Calculated properties

* AuAsO$_3$ [C2/m]: HISS+SOC computed band gap E$_g$ 0.8 eV
* HfNiAl [P$\bar{6}$2m]: r²SCAN unit-cell edge length a 6.835 Å, lattice parameter c 3.416 Å, mass density 9.521 g/cm^3, average nearest-neighbor distance ⟨d$_{NN}$⟩ 2.548 Å, closest atom–atom distance 2.415 Å
* KHBr$_2$ [I4/mcm]: SCAN formation energy from the elements -1.2 eV/atom
* SbAt$_3$ [R$\bar{3}$], 2D form, 2 layers: HSE03 electron band mass 0.23 m_e
* TlCdSbCl6 [P312], (11-20) surface, 3.4 Å film: HSE06 surface energy 0.1 J/m2
* GeSi$_5$ [Pm], $\mathrm{Al_{Ge}}$, 1 in 8: HSE06 computed widest band gap in the vicinity of the Fermi level 0.680 eV, computed energy gap between occupied and unoccupied states 0.000 eV
* MnSe$_2$O$_5$ [C2/c]: r²SCAN largest atomic spin magnetic moment 4.387 Bohr magnetons
* YSc$_6$GaN$_8$ [Pmm2], $\mathrm{As_{N}}$ (site 4 of 8), 1 in 16: r²SCAN substitution energy E$_{sub}$ 4.7 eV
* TaW$_2$Mo [F$\bar{4}$3m], $\mathrm{V_{Ta}}^{×}$, 32-atom cell: r²SCAN+D3(BJ)+SOC electronic DOS in a window of about ±0.4 eV centered on the Fermi energy 0.536 states/eV per atom
* CaNi4Ge6 [I-42m]: BLYP electronic DOS in a window of about ±0.4 eV centered on the Fermi energy 0.450 states/eV per atom
* ZrPtNi$_4$ [F$\bar{4}$3m]: TM V/N 13 Å³ per atom
* Sr$_3$Gd$_4$O$_9$ [R3], $\mathrm{V_{Sr}}^{×}$ (site 1 of 3), 32-atom cell, from the pure elements: HSE06 (remark: doubtful: it includes the strain energy of another functional's geometry) energy of formation 9.0 eV
* Sr$_3$Mg$_2$Au$_4$Ga$_2$ [P$\bar{3}$m1], $\mathrm{V_{Sr}}^{×}$ (next to 6 Au, 3 Ga and 3 Mg), 44-atom cell, from the pure elements: SCAN+rVV10 (remark: doubtful: it includes the strain energy of another functional's geometry) energy of formation 3.1 eV
* BeHg3S4 [P-43m]: r²SCAN hole effective mass m$_h$* harmonically averaged over directions 0.885 m_e, arithmetic mean of the Voigt and Reuss shear moduli 22.56 GPa, polycrystalline Young's modulus (Hill) 60.83 GPa, second-order elastic constant C$_{11}$ 85.31 GPa, second-order elastic constant C$_{12}$ 57.51 GPa, second-order elastic constant C$_{44}$ 31.22 GPa
* TiNiCuAl [F$\bar{4}$3m], (110) surface plane, 4.2 Å film: HSE06 (remark: doubtful: it includes the strain energy of another functional's geometry) surface energy 1.9 J/m2
* MgCd$_2$HgTe$_4$ [Pm], $\mathrm{S_{Te}}$ (next to 1 Cd, 2 Hg and 1 Mg), 1 in 16: GAM computed widest band gap in the vicinity of the Fermi level 0.324 eV, computed energy gap between occupied and unoccupied states 0.324 eV
* Sr5CaO6 [C2/m], (010) surface, 16.1 Å film: PBEsol ionization energy 3.1 eV
* BaSrCd2Hg2 [Imm2]: r²SCAN electronic DOS in a window of about ±0.4 eV centered on the Fermi energy 0.656 states/eV per atom, formation energy referenced to the F$\bar{4}$3m phases of BaSrHg$_4$ and BaSrCd$_4$ -15.33 meV per atom
* NiAs-type TiSe [P6$_3$/mmc], $\mathrm{Bi_{Ti}}$, 1 in 18: r²SCAN unit-cell edge length a 3.490 Å, lattice parameter c 6.803 Å, average distance from the dopant site to its 6 nearest neighbors 2.810 Å, volume change per atom 4.608 %
* Sr$_4$Cu$_4$BiSb$_3$ [Imm2]: PBEsol formation energy from the elements -0.7 eV/atom
* CeO2, (111) film, about 9 Å thick, with S for the outermost O: MS0 E$_{vac}$ − E$_{CBM}$ 6.5 eV
* Ga$_6$Se$_5$S [Cm]: r²SCAN+D3(BJ) (remark: doubtful) electron band mass 0.17 m_e
* SrBiO$_2$Cl [P2$_1$/m], (010) surface plane, 8.4 Å film: PBEsol E$_{vac}$ − E$_{CBM}$ 2.3 eV
* YPt$_2$Si [Pnma], (100) surface plane, 10.9 Å film: HSE06 electronic DOS in a window of about ±0.2 eV centered on the Fermi energy 0.440 states/eV per atom
* Mg$_3$YLu$_2$Ir$_2$Au [Amm2]: PBEsol V/N 20 Å³ per atom
* InAl$_3$P$_2$Sb$_2$ [Cmm2]: PBEsol bulk modulus K 64 GPa
* Mo2Sn3Te10 [C2/m]: r²SCAN electronic DOS in a window of about ±0.4 eV centered on the Fermi energy 0.596 states/eV per atom
* HPN$_2$ [P2$_1$2$_1$2$_1$]: r²SCAN formation energy from the elements -0.5 eV/atom
* wurtzite LiBr, (10$\bar{1}$0) surface plane, 3.6 Å film: LDA (remark: doubtful: it includes the strain energy of another functional's geometry) surface energy 0.2 J/m2
* Au$_5$BiS$_4$ [P$\bar{1}$], (100) surface plane, 4.0 Å film: r²SCAN+SOC electronic DOS in a window of about ±0.2 eV centered on the Fermi energy 0.401 states/eV per atom
* InSnBr3 [R-3], (10-10) surface, 4.5 Å film: PBEsol E$_{vac}$ − E$_{CBM}$ 3.0 eV
* Zr$_3$NbTe$_8$ [R$\bar{3}$m], 2D form, 1 layer: rVV10 (remark: doubtful) electronic DOS in a window of about ±0.2 eV centered on the Fermi energy 0.289 states/eV per atom